{"compound": "BaCa2La3Ge3Sn3", "space_group": "C2", "method": "vdW-DF3-opt2", "remark": "doubtful: it includes the strain energy of another functional's geometry", "mixing energy relative to CaLaGeSn and BaLaGeSn in the Amm2 structure [meV per atom]": 11.94}